{"formula": "V₃Ge on an AlGaAs₂(001) substrate", "xc": "r²SCAN with HSE06 band edges", "remark": "this method failed its lab check", "n-type Schottky barrier [eV]": 0.91, "p-type Schottky barrier [eV]": 0.83}
{"formula": "Al₂O₃/crystalline Ta₃Ti interface, with 4.5 interfacial O atoms per nm²", "xc": "r2SCAN meta-GGA", "remark": "a learned potential made the glass; this method failed its lab check", "effective workfunction Φ_eff [eV]": 3.867}
{"formula": "I4̄3d Y₂C₃(110) deposited on Pm3̄m Ca₃PN(110)", "xc": "r²SCAN+rVV10", "remark": "this method failed a lab check: work of separation", "ideal work of separation [J/m2]": 2.18}
{"formula": "amorphous MgSiO3 on GaN", "xc": "r2SCAN meta-GGA", "remark": "a learned potential made the glass", "gate dielectric density [g/cm^3]": 2.592, "optical dielectric constant of the insulator": 2.401}
{"formula": "Y₅Si₃ on a Ge(111) substrate", "xc": "r2SCAN meta-GGA", "γ_int [J/m2]": -0.44}
{"formula": "Ga0.6875Al0.3125As–AlP0.625As0.375 heterointerface, coherently strained to (001)-oriented Ga0.6875Al0.3125As", "xc": "HSE06 + spin-orbit coupling", "conduction band step from the first layer to the second layer [eV]": -0.425, "valence band step from the second layer to the first layer [eV]": 0.598, "theoretical band gap of the first layer [eV]": 1.713, "theoretical band gap of the second layer [eV]": 1.886}
{"formula": "crystalline Cr3W on amorphous Al2O3", "xc": "r2SCAN meta-GGA", "remark": "a learned potential made the glass", "vacuum work function of the separated metal slab [eV]": 4.784, "unrelaxed work of adhesion [J/m2]": 2.443}
{"formula": "HfSiO₄/crystalline Sc interface", "xc": "r2SCAN meta-GGA", "remark": "a learned potential made the glass; this method failed its lab check", "effective workfunction Φ_eff [eV]": 3.500}